Simulation summary

Compound	Space group	Case	Method	Surface formation energy [J/m^2]	measured
GeSi2N4	P21/m, #11	(010) surface, 4.4 Å thick layer	PET-MAD-S 1.6+D3(BJ) (machine-learned potential)	3.0	-
brookite TiO2	-	(010) surface, 13.8 Å thick layer	SevenNet-l3i5 (machine-learned potential)	0.8	TiO2 (brookite, Pbca): mean surface energy = 1 J/m² (calorimetry)